Computed values

rev-vdW-DF2 run on trigonal Sc2Ge2Te5 (#164), neutral antisite Sc on the Ge sublattice, 36-site supercell finished: mean outward shift of the defect site's first shell of neighbours = -0.035 Å, largest shift of a host atom = 0.093 Å
MACE-MPA-0 (machine-learned potential) run on tetragonal Fe5Rh4Co (#83) finished: bulk modulus = 203 GPa